Simulation summary

[r2SCAN] B diffusion along the coincidence interface of Rh(111) with bcc Ta(110), 6:5 coincidence cell, rotation angle 19.5°, Ta strained by -0.4% and -2.4% (remark: this method missed its lab check; an idealized interface): energy of the substitutional B above the most stable state of B there = 0.87 eV, energy of the interstitial B above the most stable state of B there = 0.00 eV
[PBEsol] B interface diffusion at the Cu(111) ∥ TaN(0001) CSL interface (WC-type TaN, Ta termination), domain-matched at 4:3 surface unit cells, 30° twist, TaN carrying strains of -0.6% and -0.6% (remark: the same calculation in r2SCAN missed its lab check; an idealized interface): energy of the substitutional B above the most stable state of B there = 0.20 eV, energy of the interstitial B above the most stable state of B there = 0.00 eV
[PBEsol] B diffusion along the Σ5 (310)[001] symmetric tilt grain boundary in fcc Rh (remark: the same calculation in r2SCAN missed its lab check): energy of the substitutional B above the most stable state of B there = 1.44 eV, energy of the interstitial B above the most stable state of B there = 0.00 eV